Calculated properties

calcium titanium fluoride CaTiF₆ in Fm3̄m, cubic, electrons | r2SCAN+SOC (remark: The electrons are so heavy that they may hop rather than move in bands, which the calculation assumes) | Seebeck coefficient at 300 K (doping 1e+18 per cm³): -834 μV/K | Seebeck coefficient at 300 K (doping 1e+19 per cm³): -636 μV/K | Seebeck coefficient at 300 K (doping 1e+20 per cm³): -437 μV/K | Seebeck coefficient at 300 K (doping 1e+21 per cm³): -238 μV/K